Simulation summary

## HfSnO4 (space group Pmma), -3% biaxial strain in the (100) plane
PET-MAD-S 1.6 (machine-learned potential) results
strain energy per atom: 27.03 meV per atom
⟨σ_∥⟩ (tension positive): -7.351 GPa

## Ca-Mg-Mn compound CaMg4Mn (space group P-6m2, hexagonal)
MACE-MPA-0 (machine-learned potential) results
remark: without LO-TO splitting
highest phonon wavenumber at q = 0 (without LO–TO splitting): 337 cm⁻¹

## EuPbS2 (space group R-3m)
DFT-PBE results
max. atomic spin moment m_s: 6.583 μB

## Li9P2N (space group R-3m, rhombohedral), (10-10) plane strained biaxially by -1.5%
DFT-PBEsol results
directionally averaged hole effective mass (harmonic mean): 0.933 m0
strain energy per atom: 2.199 meV per atom
⟨σ_∥⟩ (tension positive): -1.484 GPa